Computed values

Calculations on orthorhombic ordered Mg0.75Cd0.25O (Cmmm) with r²SCAN+rVV10 yield an E_f of -2.6 eV/atom.